Simulation summary

WMoSi4 (Cmmm), +1.5% biaxial strain in the (100) plane by DFT (LDA) -> volume 13 Å³/atom